First-principles data

When an O atom (neighbours Ga at 1.84 Å (which has 4 O), Zn at 1.96 Å (4 O), In at 2.16 Å (5 O), Zn at 2.18 Å (5 O)) in amorphous InGaZnO4 of low density (5.53 g/cm³) (defect-free, quenched sample 6, 1 eV broadening, energy scale calibrated to ZnO's measured peak) is calculated with r²SCAN with half a core hole (remark: such values missed their lab check; a learned potential made the glass), the O K-edge absorption threshold (taken at a cross-section of 0.25 Mb) is 532.44 eV, the O K-edge XAS centroid (528–548 eV) is 538.96 eV, the photon energy of the 1st of 2 absorption maxima at the oxygen K edge is 536.5 eV and the position of the 2nd of 2 oxygen K-edge absorption peaks is 543.0 eV.